Compound  Space group  System  Method  Remark  Result
Ba3Sr2CaPd3Ag3  No. 5  +2% biaxial strain in (100), no Poisson relaxation  hybrid DFT (HSE06)  -  mean density of states in a window of roughly ±0.4 eV centred on E_F 0.437 states/eV per atom; E_strained − E_unstrained 5.129 meV/atom; average of the two in-plane principal stresses (tension taken as positive) 1.218 GPa
Zn8SeTe7  Pmm2  -  TPSSh  -  computed band gap E_g 1.8 eV
AuAsTe  C2/c  -  optB88-vdW  -  direction-averaged hole mass m_h (harmonic mean) 0.253 m₀
LaAuS2  No. 7  -  MACE-MPA-0+D3(BJ) (machine-learned potential)  -  shear modulus (VRH average) 9.61 GPa; E_VRH 25.47 GPa; Poisson's ratio (Voigt–Reuss–Hill average) 0.325; longitudinal wave speed c_L in a polycrystal 2.436 km/s; polycrystalline transverse sound velocity 1.240 km/s; θ_D from elastic constants 138.6 K
WMo2ReS8  -  nanosheet, uniaxial strain of +2% parallel to the shortest primitive vector  r2SCAN+rVV10  -  mean density of states in a window of roughly ±0.2 eV centred on E_F 0.244 states/eV per atom
Zr2Mo3WO16  No. 1  +0.5% (001) biaxial strain  DFT-PBEsol  -  volume 13 Å³ per atom
PdTl2F5  P4/mmm  -  DFT (r2SCAN)  -  mean density of states in a window of roughly ±0.2 eV centred on E_F 0.068 states/eV per atom
Fe3Pt2PdNi6  Pmm2  -  HSE12s  doubtful: the cell isn't fully relaxed  volume 13 Å³ per atom